We ran PBEsol + SOC on delta-HfN and found that its superconducting temperature at other mu star (0.10) is 9.8 K and its superconducting temperature at other mu star (0.16) is 5.2 K.